the bond scission of adsorbed MoO2I2 that gives MoOI2* and O* on molybdenum (110) was studied in rev-vdW-DF2 (remark: it probably has a faster way to split), where its Mo-O separation at the saddle point for the dissociating bond equals 2.69 angstrom, its magnitude of the imaginary vibrational wavenumber at the saddle point, slab kept rigid equals 40 cm⁻¹, its net adsorbate charge at the transition state from Bader analysis equals -2.39 e and its zero-point energy correction to the forward activation energy equals -0.02 eV.